{"compound": "NEt3 adsorbed on amorphous SiO2 with 2.1 OSiMe3 and 2.1 OH per nm²", "system": "adsorbed as the whole molecule, 0.69 per square nanometre", "method": "ωB97M-V//r²SCAN+rVV10", "remark": "not checked against measurements; one small patch, and a learned potential made the glass; the surface is metastable, as it has a lower form", "adsorption energy (negative if bound) [eV]": -0.63}